Task: estimate the mTASK result for Sr3STe2 (P-3m1).
Answer: conduction-band effective mass 0.38 m₀